Calculated properties

Formula  Case  Theory  Remark  Result
gas-phase reaction SiCl2(OiPr)2 → SiCl2(OiPr) + OiPr  -  a collision-limit estimate on r2SCAN-D4//PBE0-D3(BJ)  not checked against measurements  upper limit of log10 k∞ (k∞ in s⁻¹) at 200 °C -31.2; upper limit of log10 k∞ (k∞ in s⁻¹) at 300 °C -22.1; upper limit of log10 k∞ (k∞ in s⁻¹) at 400 °C -15.6
bare monoclinic ZrO2(-111)  recoil ejection of O from the surface, kick along the outward normal to the O atom, which has 2 O-Zr bonds to the surface and is outermost, 1.33 nm² cell at 0 K  DFT-r2SCAN  -  mean length of its O-Zr bonds to the surface (before the kick) 1.98 Å; net Bader charge of the kicked oxygen atom prior to recoil -1.20 e; avg. Bader charge (bonded Zr neighbors, pre-kick) 2.62 e